Calculated properties

## monoclinic KLiCoS2 (space group P2_1/c, No. 14)
r²SCAN results
net magnetic moment μ: 0.00 μB/atom

## cubic LuHgF3 (space group Pm-3m, No. 221)
r²SCAN results
volume per atom: 16.7 Å³ per atom